Calculated properties

compound	space group	functional	remark	calculated energy band gap [eV]
Zn2GeS4	#121	HSE06+D3	-	3.77
K2SiAs2	#72	hybrid DFT (HSE06)	-	1.72
Ca2OTe	#129	hybrid DFT (HSE06)	-	2.73
Cd3BeTe4	#215	DD-r2SCANH with spin-orbit coupling	-	2.14
PrIO5	#15	hybrid DFT (HSE06)	4f levels left out	3.13
Li2BeSiO4	Pc	hybrid DFT (HSE06)	-	8.08
SnGe2Si	I-42d	DFT (PBEsol)	-	0.35
Ga10Si2O19	#6	hybrid DFT (HSE06)	-	4.50
Er2RuZn3	#166	DFT (r2SCAN)	4f levels left out	0.00
Sn3SiO5	#9	hybrid DFT (HSE06)	-	2.45
GaVO4	I-4	hybrid DFT (HSE06)	-	4.99
CaMg7Cd16Se16S8	Pm	HSEsol	-	2.38